Computed values

[HSE03] C5H5NO3S (space group P21/c), at 6 GPa: calculated electronic band gap = 3.90 eV
[PBEsol] Ti3Cu (space group Pm-3m): formation enthalpy = 0.01 eV per atom
[BEEF-vdW] Al8 Co1 Ni2 (space group No. 2), with the lattice vectors of CoNi2Sn8: mean density of states in a window of roughly ±0.4 eV centred on E_F = 0.661 states/eV per atom
[r²SCAN] TiMoMgC (space group P63mc): mean density of states in a window of roughly ±0.2 eV centred on E_F = 0.585 states/eV per atom